First-principles data

formula, symmetry, case, functional, remark, result
CuAl, "C2/m, no. 12", "interstitial nitrogen paired with a copper monovacancy, vacancy on the 2a Cu site, cell with β = 125°", GGA-PBEsol, not checked against measurements; a lower pair with a displaced host atom isn't counted, "formation energy relative to the most stable N site in the extreme Cu-rich limit, where a native defect has zero formation energy 0.68 eV; formation energy relative to the most stable N site in the extreme Al-rich limit, where a native defect has zero formation energy 0.68 eV; ΔEf relative to the most stable N site (midpoint chemical potentials) 0.68 eV"
copper dialuminide, "I4/mcm, no. 140", interstitial nitrogen paired with an aluminum monovacancy, r²SCAN, not checked against measurements, "formation energy relative to the most stable N site in the extreme Cu-rich limit, where a native defect has zero formation energy 0.80 eV; formation energy relative to the most stable N site in the extreme Al-rich limit, where a native defect has zero formation energy 1.24 eV; ΔEf relative to the most stable N site (midpoint chemical potentials) 1.02 eV"
Al8Mo3, "C2/m, no. 12", "interstitial nitrogen paired with a molybdenum monovacancy, vacancy on the 2a Mo site, cell with β = 101°", GGA-PBEsol, not checked against measurements, "formation energy relative to the most stable N site in the extreme Al-rich limit, where a native defect has zero formation energy 0.10 eV; formation energy relative to the most stable N site in the extreme Mo-rich limit, where a native defect has zero formation energy 2.49 eV; ΔEf relative to the most stable N site (midpoint chemical potentials) 1.27 eV"
titanium trialuminide, "I4/mmm, no. 139", "interstitial nitrogen paired with a titanium monovacancy, D022 structure", GGA-PBEsol, not checked against measurements, "formation energy relative to the most stable N site in the extreme Al-rich limit, where a native defect has zero formation energy 0.57 eV; formation energy relative to the most stable N site in the extreme Ti-rich limit, where a native defect has zero formation energy 2.44 eV; ΔEf relative to the most stable N site (midpoint chemical potentials) 1.50 eV"
calcium monosilicide, "Cmcm, no. 63", interstitial nitrogen paired with a calcium monovacancy, RPBE, not checked against measurements, "formation energy relative to the most stable N site in the extreme Ca-rich limit, where a native defect has zero formation energy 2.45 eV; formation energy relative to the most stable N site in the extreme Si-rich limit, where a native defect has zero formation energy 0.22 eV; ΔEf relative to the most stable N site (midpoint chemical potentials) 1.33 eV"
Zr4Al3, "P6/mmm, no. 191", interstitial nitrogen paired with an aluminum monovacancy, RPBE, not checked against measurements, "formation energy relative to the most stable N site in the extreme Zr-rich limit, where a native defect has zero formation energy 0.45 eV; formation energy relative to the most stable N site in the extreme Al-rich limit, where a native defect has zero formation energy 2.03 eV; ΔEf relative to the most stable N site (midpoint chemical potentials) 1.24 eV"